First-principles data

Cs2KMnCl6 (space group I4/mmm)
functional: r²SCAN+U+rVV10
electron mass m* in the basal (ab) plane: 1.1 mₑ
effective mass of electrons along the crystallographic c axis: 34 mₑ

MgCd2(PO4)2 (space group P-1)
functional: r²SCAN
electron effective mass m_e* at 14° from c: 0.40 mₑ
m_e* at 24° from [11−1]: 0.45 mₑ
electron effective mass at 13° from the normal to the bc plane: 0.49 mₑ

C4H8AgN3S (space group P21/m)
functional: r²SCAN+rVV10
electron effective mass at 6° from the normal to the bc plane: 2.5 mₑ
effective electron mass in the b direction: 10 mₑ
electron effective mass m_e* at 6° from c: 10 mₑ

defect chalcopyrite ZnAl2Se4
functional: r²SCAN
electron mass m* in the basal (ab) plane: 0.20 mₑ
effective mass of electrons along the crystallographic c axis: 0.33 mₑ

MgCrSi2O6 (space group P21/c)
functional: r²SCAN+U
effective electron mass in the b direction: 8.4 mₑ
m_e* at 24° from [101]: 11 mₑ
m_e* at 9° from [10−1]: 20 mₑ

NaMgGa(SO4)3 (space group R3c)
functional: r²SCAN
electron mass m* in the basal (ab) plane: 0.52 mₑ
effective mass of electrons along the crystallographic c axis: 0.56 mₑ

BaSrPH (space group Amm2)
functional: r²SCAN+rVV10
effective electron mass in the b direction: 0.47 mₑ
electron effective mass m_e* along the a direction: 0.53 mₑ
effective mass of electrons along the crystallographic c axis: 1.1 mₑ

Co3(C2O4)(SeO3)2 (space group C2/m)
functional: r²SCAN+U
electron effective mass at 10° from the normal to the ab plane: 1.8 mₑ
conduction-band effective mass at 10° from the a axis: 2.8 mₑ
effective electron mass in the b direction: 5.3 mₑ

Rb4PbO4 (space group P-1)
functional: r²SCAN
m_e* at 29° from [1−10]: 0.52 mₑ
m_e* at 19° from [1−1−1]: 0.54 mₑ
m_e* at 19° from [110]: 0.55 mₑ

Rb2CeYS4 (space group P2/m)
functional: r²SCAN+rVV10
effective electron mass in the b direction: 0.74 mₑ
electron effective mass at 8° from the normal to the bc plane: 0.75 mₑ
electron effective mass m_e* at 8° from c: 0.82 mₑ

Li2Ni3AsO8 (space group R-3)
functional: r²SCAN+U
electron mass m* in the basal (ab) plane: 5.6 mₑ
effective mass of electrons along the crystallographic c axis: 4.2 mₑ

C20H14BrClN2O2 (space group P-1)
functional: r²SCAN+rVV10
m_e* at 13° from [1−10]: 33 mₑ
conduction-band effective mass at 21° from the a axis: 40 mₑ